First-principles data

Crystal	Space group	System	Theory	Remark	Result
(110) Sc2ZrPd surface	#123	11.6 Å thick	DFT (r2SCAN)	-	mean distance to the nearest neighbour 2.845 Å; distance between the film's outermost nuclei 9.242 Å; shortest distance between two atoms 2.725 Å
γ-InSe	#160	nanosheet, N = 2 layers	r2SCAN+D3(BJ)	-	mean distance to the nearest neighbour 2.645 Å; height between the outermost atoms 13.79 Å; mean spacing of the layers 8.465 Å
TiRuTaVO8	Imm2	-	DFT (PBEsol)	doubtful	mean distance to the nearest neighbour 1.914 Å
Zr5NO2	-	slab cut parallel to the (110) plane, film thickness ~10 Å, plane indexed on the ordered lattice, Se replacing the outermost O atoms	DFT (PBEsol)	-	mean distance to the nearest neighbour 2.194 Å; height between the outermost atoms 10.15 Å; distance from a replaced site to the nearest atom of the rest of the film 2.570 Å
(001) CsInBr2 surface	#15	16.7 Å thick	DFT (PBEsol)	-	mean distance to the nearest neighbour 3.092 Å; distance between the film's outermost nuclei 13.63 Å; shortest distance between two atoms 2.879 Å
(110) MgLaCuZn surface	#216	9.7 Å thick	DFT (r2SCAN)	-	mean distance to the nearest neighbour 2.788 Å; distance between the film's outermost nuclei 7.896 Å; shortest distance between two atoms 2.719 Å
(100) Nb3N surface	#62	8.2 Å thick	DFT (r2SCAN)	-	mean distance to the nearest neighbour 2.133 Å; distance between the film's outermost nuclei 6.826 Å; shortest distance between two atoms 2.094 Å
MnFeGe	Pmmn	(010) surface, 7.5 Å film	DFT (r2SCAN)	-	mean distance to the nearest neighbour 2.487 Å; distance between the film's outermost nuclei 6.198 Å; shortest distance between two atoms 2.443 Å